{"formula": "CaY₄Pd₅", "sg": "P4/mmm, tetragonal", "xc": "r2SCAN", "minimum Y–Pd interatomic distance [angstrom]": 2.94, "minimum Ca–Pd interatomic distance [angstrom]": 3.15}
{"formula": "Sc₆GeTe₃Se₂", "sg": "C2/m, monoclinic", "xc": "r2SCAN", "minimum Sc–Ge interatomic distance [angstrom]": 2.65, "minimum Sc–Se interatomic distance [angstrom]": 2.75, "minimum Sc–Te interatomic distance [angstrom]": 2.96}